{"formula": "MgPd5As", "sg": "P4/mmm", "xc": "DFT-LDA", "density of states within about 0.2 eV of the Fermi level [states/eV per atom]": 0.395}
{"formula": "LaAu5", "sg": "F-43m", "xc": "HSE12s", "volume [Å³ per atom]": 20.5}